Calculated properties

## Hg6GeSe in P3m1
r2SCAN+rVV10, for the best-conducting or the mean polarisation results
energy of the lowest plasmon for the best-conducting or the mean polarisation: 10.93 eV

## monoclinic PdNb<sub>2</sub>Te<sub>6</sub> in #12
r2SCAN+rVV10, for the best-conducting or the mean polarisation results
energy of the lowest plasmon for the best-conducting or the mean polarisation: 18.07 eV

## tetragonal Na<sub>7</sub>InS<sub>3</sub> in #139
r2SCAN+rVV10, for the best-conducting or the mean polarisation results
energy of the lowest plasmon for the best-conducting or the mean polarisation: 2.24 eV

## tetragonal BaMgHgP in #129
r2SCAN+rVV10, for the best-conducting or the mean polarisation results
energy of the lowest plasmon for the best-conducting or the mean polarisation: 10.95 eV

## tetragonal HfVP in #139, wavelength: 450, thickness: 10
PBEsol, for the best-conducting or the mean polarisation results
energy of the lowest plasmon for the best-conducting or the mean polarisation: 20.40 eV

## CaBC5 in Amm2
r2SCAN, for the best-conducting or the mean polarisation results
energy of the lowest plasmon for the best-conducting or the mean polarisation: 2.41 eV

## orthorhombic Sc<sub>3</sub>AsS<sub>2</sub> in #71
r2SCAN, for the best-conducting or the mean polarisation results
remark: above a zero of ε1 at 1.83 eV that is too damped to count
energy of the lowest plasmon for the best-conducting or the mean polarisation: 18.78 eV

## Lu6NiCu5Si6 in P-62m
r2SCAN, for the best-conducting or the mean polarisation results
remark: above a zero of ε1 at 0.53 eV that is too damped to count
energy of the lowest plasmon for the best-conducting or the mean polarisation: 16.29 eV

## Y3CSb in Cmcm, wavelength: 633, thickness: 10
r2SCAN, for the best-conducting or the mean polarisation results
energy of the lowest plasmon for the best-conducting or the mean polarisation: 14.98 eV

## 211 MAX phase Lu<sub>2</sub>SnC, wavelength: 633, thickness: 10
r2SCAN+rVV10, for the best-conducting or the mean polarisation results
energy of the lowest plasmon for the best-conducting or the mean polarisation: 15.50 eV
photon energy at which transitions between bands give an ε2 of 1 for the best-conducting or the mean polarisation: 0.86 eV

## orthorhombic ZrBi in #63
r2SCAN+rVV10, for the best-conducting or the mean polarisation results
energy of the lowest plasmon for the best-conducting or the mean polarisation: 16.72 eV

## tetragonal Sr<sub>2</sub>Mg<sub>2</sub>Hg in #139
r2SCAN, for the best-conducting or the mean polarisation results
energy of the lowest plasmon for the best-conducting or the mean polarisation: 8.29 eV

## tetragonal YRu<sub>2</sub>Ge<sub>2</sub> in #139
r2SCAN, for the best-conducting or the mean polarisation results
energy of the lowest plasmon for the best-conducting or the mean polarisation: 17.81 eV

## cubic Zr<sub>4</sub>CN<sub>3</sub> in #221
r2SCAN, for the best-conducting or the mean polarisation results
energy of the lowest plasmon for the best-conducting or the mean polarisation: 2.61 eV

## MgAlGe in P4/nmm
r2SCAN, for the best-conducting or the mean polarisation results
energy of the lowest plasmon for the best-conducting or the mean polarisation: 15.07 eV

## tetragonal SrBiI in #129
r2SCAN+rVV10, for the best-conducting or the mean polarisation results
energy of the lowest plasmon for the best-conducting or the mean polarisation: 2.52 eV

## cubic PtZnSn in #216, wavelength: 633, thickness: 10
PBE, for the best-conducting or the mean polarisation results
energy of the lowest plasmon for the best-conducting or the mean polarisation: 13.89 eV

## LuPdGa in Pnma
r2SCAN, for the best-conducting or the mean polarisation results
energy of the lowest plasmon for the best-conducting or the mean polarisation: 14.08 eV

## orthorhombic ThSbTe<sub>2</sub> in #38
r2SCAN, for the best-conducting or the mean polarisation results
energy of the lowest plasmon for the best-conducting or the mean polarisation: 16.15 eV

## cubic SrVO<sub>3</sub>
r2SCAN, for the best-conducting or the mean polarisation results
energy of the lowest plasmon for the best-conducting or the mean polarisation: 1.36 eV

## CaZnAl in Pnma
r2SCAN, for the best-conducting or the mean polarisation results
energy of the lowest plasmon for the best-conducting or the mean polarisation: 12.43 eV

## ThCr2Si2-type KNi<sub>2</sub>Se<sub>2</sub>
r2SCAN, for the best-conducting or the mean polarisation results
energy of the lowest plasmon for the best-conducting or the mean polarisation: 2.85 eV

## orthorhombic ZrSiP in #62, wavelength: 633, thickness: 10
PBEsol, for the best-conducting or the mean polarisation results
energy of the lowest plasmon for the best-conducting or the mean polarisation: 18.78 eV

## hexagonal CaZnSi in #194
r2SCAN, for the best-conducting or the mean polarisation results
remark: above a zero of ε1 at 0.44 eV that is too damped to count
energy of the lowest plasmon for the best-conducting or the mean polarisation: 13.71 eV